Simulation summary

At the SevenNet-l3i5 (machine-learned potential) level, AlO₆Sc₃ (P3̄m1, No. 164) shows an elastic tensor component C44 of 67.32 GPa, a Poisson's ratio from the Hill-averaged bulk and shear moduli of 0.391, a longitudinal acoustic velocity (polycrystalline average) of 7.598 km/s, an isotropic aggregate VS of 3.220 km/s and a Debye temperature ΘD from the average sound velocity of 474.1 K.
According to MACE-MPA-0 (machine-learned potential), CuFe₂MnNi₆Pt₂ (I4mm, No. 107) has a K0 of 187 GPa.
According to HSE06, AlCuHg₂S₄ (I4̄, No. 82) has a theoretical lowest direct bandgap of 1.405 eV and an orientationally averaged effective hole mass (harmonic average) of 0.413 m₀.
According to PET-OMat-S (machine-learned potential), CuIn (P6/mmm, No. 191) (remark: without LO-TO splitting) has a highest optical phonon frequency at Γ of 198 cm-1.
According to PET-MAD-S 1.6 (machine-learned potential), InSb₂Sn (Cmmm, No. 65) has a frequency of the lowest Γ-point optical mode (negative values denote imaginary frequencies) of -77.20 cm-1.
According to r2SCAN, NiPt5Fe2 (I4/mmm) has a net magnetic moment μ of 1.24 Bohr magnetons per atom.
According to HSE06, Na₂P₂Pt (Cmcm, No. 63) has a mean density of states in a window of roughly ±0.2 eV centred on EF of 0.045 states/eV per atom.
At the HSE06 level, Ag₂Ca₃Pd (P4/mmm, No. 123) shows a ΔHf of -0.43 eV/atom.
According to PET-OMat-S (machine-learned potential), CdMgTe₃Zn (Cc, No. 9) has a polycrystalline shear modulus in the Voigt-Reuss-Hill approximation of 15.51 GPa, a polycrystalline Young's modulus (Hill) of 40.75 GPa, a maximum phonon frequency at Γ (simulation cell) of 247.4 cm-1, a formation energy referenced to the Cc phases of CdZn₂Te₃ and CdMg₂Te₃ of 3.353 meV atom⁻¹, a Poisson's ratio from the Hill-averaged bulk and shear moduli of 0.314 and a longitudinal acoustic velocity (polycrystalline average) of 3.431 km/s.
At the r2SCAN level, MgLa2Hg3 (P4/mmm) shows a mean density of states in a window of roughly ±0.2 eV centred on EF of 0.743 states/eV per atom.
At the HSE06+D3(BJ) level, CoO₄P (C2/m, No. 12) shows a theoretical VBM–CBM gap of 4.38 eV.
At the PET-OMAD-S+D3(BJ) (machine-learned potential) level, BrCl₂OSb (C2/m, No. 12) shows a polycrystalline shear modulus in the Voigt-Reuss-Hill approximation of 16.07 GPa, a polycrystalline Young's modulus (Hill) of 39.40 GPa and a Poisson's ratio from the Hill-averaged bulk and shear moduli of 0.226.